Simulation summary

bare Pd(100) slab, recoil ejection of Pd from the surface, outward impulse perpendicular to the surface on the uppermost Pd atom with 8 Pd–Pd bonds to the slab, recoil energy 5.426 eV, 0 K cell of area 1.21 nm², single simulation; r²SCAN molecular dynamics; palladium height increase Δh at 16.84 fs: 0.52 Å; palladium height increase Δh at 35.42 fs: 1.06 Å; palladium height increase Δh at 52.36 fs: 1.50 Å; palladium height increase Δh at 75.34 fs: 2.03 Å; palladium height increase Δh at 102.78 fs: 2.57 Å; palladium height increase Δh at 130.54 fs: 3.01 Å